Calculated properties

Task: estimate the TASK on r²SCAN geometries result for InSb:S (F-43m, N_S = 9.0×10²⁰ cm⁻³, 6.25% of Sb sites) (periodic array of neutral dopants, at the undoped r2SCAN+rVV10 lattice, no spin-orbit coupling) (remark: not checked against measurements; the Fermi level is uncertain; the sampled k-points may miss some valleys).
Answer: penetration of the Fermi level into the conduction band 1.186 eV

Q: What does r²SCAN-D4//ωB97X-D3(BJ) give for Pt(CH3)2(CO)2 + CH3CH2OH → Pt(CH3CH2O)(CH3)(CO)2 + CH4 (gas-phase protonolysis) (remark: the same calculation in ωB97M-V missed its lab check on transition metals' reaction enthalpies)?
A: The ΔH_rxn at 298 K is -28.7 kJ/mol.

Task: estimate the TASK result for a regular Zn atom (as a self-trapping site) near the interface of amorphous Al2O3 on amorphous InGaZn4O7 (3.5 Å into the amorphous InGaZn4O7 from interface 2, at a site bonded to 4 O) (remark: one site in one model; shallow levels aren't counted).
Answer: charge state stable throughout the band gap of amorphous InGaZn4O7 0.00 e

Task: estimate the r²SCAN molecular dynamics result for one impact of a neutral 50 eV Ar atom on rearranged form of amorphous SiO2 with F (incident along the normal, aimed at a point 0.1 Å from the middle of the widest gap between the top atoms, on a line that passes 1.84 Å from F 0.5 Å below the top and 1.56 Å from O 1.2 Å below the top, slab at 0 K, depths below the host's highest atom, negative above it) (remark: one trajectory, not a mean; a learned potential made the glass).
Answer: instantaneous penetration depth of the projectile at 61.8 fs 4.57 Å, instantaneous penetration depth of the projectile at 180.7 fs 6.55 Å and instantaneous penetration depth of the projectile at 335.5 fs 5.95 Å

Task: estimate the LAK on r²SCAN geometries result for an O atom (bonded to 3 Ga; 3.06 Å from the defect) at interstitial H (charge -1; as a hydroxyl; nearest metals Ga at 2.4 Å, Ga at 2.4 Å, Ga at 2.5 Å, In at 2.6 Å and Ga at 2.8 Å) in amorphous In-Ga-Zn-O (In:Ga:Zn = 1:4:1) (remark: such values missed their lab check; a learned potential made the glass; metals trap two of the electrons, and in HSE06 such forms are almost never as stable as charge +1; includes a lasting rearrangement of the glass).
Answer: NQCC C_Q for ¹⁷O 5.83 MHz

Q: What does r²SCAN on HSE06 geometries give for the Nb-La pair (Nb_Zr–La_Zr) in monoclinic ZrO2 (charge +1, spin 1/2, about C1 symmetry, nucleus: La with 7 O at 2.31 to 2.43 Å, part of the defect, 4.39 Å from the atom with the most spin) (remark: a lower, rearranged state exists; the isotropic part lacks core polarization)?
A: The isotropic HFCC for lanthanum-139 is 131 MHz and the ¹³⁹La dipolar hyperfine term A_dip (A∥ = A_iso + 2A_dip) is 40.7 MHz.

Q: What does ωB97M-V/SMD//B3LYP-D4 give for cleavage of the B–N bond between B(NH2)2 and NHB(NH2)2 by OH⁻ (aq), cluster model of BN (3 further explicit waters, etchant at 1 mol/L, associative path) (remark: this method missed its lab check)?
A: The gas-phase electronic energy component of the Gibbs free energy of activation at 25 °C is 28.7 kJ/mol, the ΔΔG‡_solv (continuum model, 25 °C) is -8.7 kJ/mol, the ΔZPE term of the free-energy barrier ΔG‡ at 25 °C is 17.1 kJ/mol, the thermal enthalpy term ΔH‡_therm of the Gibbs energy of activation at 25 °C is -6.0 kJ/mol and the -TΔS term in the Gibbs free energy barrier at 25 °C is 66.0 kJ/mol.

Q: What does ωB97X-D3(BJ) give for gaseous MgCpPh⁺ (doublet, cation of: (cyclopentadienyl)(phenyl)magnesium)?
A: The distance from the Mg centre to the nearest ligand C atom is 2.255 Å, the max. central atom-ligand distance d(Mg-C) is 2.497 Å and the ∠(C–Mg–Cp_cent) is 148 degrees.

Q: What does HSE06 give for the O-Hf pair (O_i–Hf_Ga) in beta-Ga2O3 in C2/m (in its lowest form at each charge) (remark: not checked against measurements)?
A: The V_rel (q = -1, EF = VBM) is 18.4 Å^3, the relaxation volume in charge state -1 with the Fermi level at the conduction band minimum is 11.0 Å^3, the strain derivative of the defect formation energy, dE_f/dε, for biaxial tension in the (001) plane, q = -1, EF at the VBM is -304 meV/% and the slope of defect formation energy vs. tensile strain, uniaxial stress along [100], charge -1, Fermi level at the valence band edge is -52 meV/%.

Q: What does transition-state theory on PBEsol give for an isolated Ta atom adsorbed at the B-type ledge of Pt(111) (triangular microfacet geometry) (remark: the same calculation in r2SCAN+rVV10 missed its lab check on barriers; the adatom is metastable, as it's lower once it enters or rearranges the surface; a lower route may have been missed)?
A: The jump rate per path over the step edge to the lower terrace at 25 °C is 7.8e-07 s⁻¹, the jump rate per path over the step edge to the lower terrace at 100 °C is 0.0042 s⁻¹, the jump rate per path over the step edge to the lower terrace at 250 °C is 75 s⁻¹ and the jump rate per path over the step edge to the lower terrace at 400 °C is 17000 s⁻¹.

Q: What does DD-r²SCAN give for an As-for-N substitution in w-AlN (net spin 1 μB at charge +3 and 2 μB at charge +2) (remark: the spin is unsure; one vibration describes it poorly; such values missed their lab check)?
A: The dimensionless Huang–Rhys coupling constant S for the defect relaxing in charge state +3 from its charge +2 geometry is 23, the effective phonon energy at charge +3, +3/+2 configuration coordinate is 42 meV, the dimensionless Huang–Rhys coupling constant S for the defect relaxing in charge state +2 from its charge +3 geometry is 57, the effective phonon energy at charge +2, +3/+2 configuration coordinate is 47 meV and the spectral width of the emission at T = 0 K (e⁻ capture, initial q = +3) is 0.54 eV.

Q: What does transition-state theory on r²SCAN+rVV10 give for the etch step (*Ge)GeF3 + *Ge-F → *Ge + *Ge + GeF4(g) (GeF4 leaving, with a neighbour's F; once the site has reacted with 2 F2) on Ge(110), with one F on each top Ge atom (1.36 nm² cell) (remark: this method missed its lab check on barriers)?
A: The log10(k/s⁻¹) for barrier crossing at 25 °C is -5.7, the log10(k/s⁻¹) for barrier crossing at 250 °C is 2.2 and the log10(k/s⁻¹) for barrier crossing at 600 °C is 6.5.